First-principles data

crystal  symmetry  case  theory  remark  result
a-SiO2 (4.1 OH/nm²)  -  H2 adsorbed on a full inhibitor layer of 1,2,4-triazole (bound by triazole + OH* → C2H2N3* + H2O; 3.4 per nm²), 1.45 nm² cell  HSE06-D3(BJ)//r2SCAN+rVV10  r2SCAN+rVV10 missed its lab check on layers' densities and losses; one patch of a glass that a learned potential made; the slab has a lower form  molecular ΔE_ads (negative for binding) -0.14 eV
InGaZnO4 (IGZO)  P2/m, No. 10  point defect Re_Ga, with its cations ordered, net spin 1 μB at charge +3 and 2 μB at charge +2  HISS  this method missed its lab check  (+3/+2) defect level above the top of the valence band 1.45 eV; (+3/+2) defect level below the bottom of the conduction band 2.60 eV